Simulation summary

With hybrid DFT (HSE06), we obtain for KMgBr3 in R-3 a calculated direct gap E_g^dir of 5.56 eV.
With DFT (r2SCAN), we obtain for PdCaNa8 in #63 a shear elastic modulus of 5 GPa and a modulus of elasticity of 13 GPa.
Calculations on LiAsP2O7 in C2 with DFT (r2SCAN) yield a heat of formation of -2.06 eV per atom.
Calculations on SnInAg4CsAs4Se12 in #82 (temperature: 300) with Boltzmann equation in PET-MAD, on a structure that the potential relaxed and DFT didn't yield an average phonon broadening relative to mode frequency at 300 K from the BTE with a machine-learning force field of 9.60 %.